Computed values

Within r²SCAN+rVV10, the etch step HCl(g) → Cl (on 2 La) + H (on 1 OH) (HCl splitting its H-Cl bond, starting over La and O) on hydroxylated hexagonal La2O3(0001), with 10.0 OH per nm² (1.20 nm² cell) (remark: not checked against measurements; other bonds change too; the surface has many forms, and lower ones may exist; the surface is metastable, as it has a lower form) is found to have an energy change for the same dissociation from isolated reactants to the lowest-energy product found, in any bonding arrangement of -2.24 eV.